PBE+D3(BJ) predicts that InVN2Cl2 (space group Cm) has an energy of formation of -0.6 eV/atom. DFT (PBEsol) predicts that MnCoSn (space group P63/mmc) has an energy of formation of 0.0 eV/atom. PET-OMAD-S (machine-learned potential) predicts that HfZrN2 (hafnium zirconium nitride) (space group P-6m2) (ordering with P-6m2 symmetry, 25% of pairs unlike) has an energy of formation of -1.9 eV/atom. PBE+D2 predicts that AsSbSeTe2 (space group R3m) (remark: doubtful: it includes the strain energy of another functional's geometry) has an energy of formation of -0.1 eV/atom. DFT (PBE) gives Ga6P5As (space group Pmm2) an energy of formation of -0.4 eV/atom. MACE-MPA-0 (machine-learned potential) gives Sr2TiZrO6 (strontium titanium zirconium oxide) (space group P4/mmm) an energy of formation of -3.3 eV/atom. DFT (PBE) gives Sb4Ga4P5As3 (space group Cm) an energy of formation of 0.0 eV/atom. DFT (PBE) predicts that lithium gallium oxide (space group P63/mmc) has an energy of formation of -1.8 eV/atom. PET-OMAD-S (machine-learned potential) gives ZrHf4N5 (zirconium hafnium nitride) (space group Immm) an energy of formation of -1.9 eV/atom. optB88-vdW gives Mo3ReS5Se3 (space group P3m1) an energy of formation of -0.9 eV/atom. DFT (PBEsol) gives tetragonal LLTO (LiLaTi2O6) an energy of formation of -3.1 eV/atom. DFT (r2SCAN) gives ScTaO4 (space group P-4m2) (remark: doubtful: it includes the strain energy of another functional's geometry) an energy of formation of -3.4 eV/atom.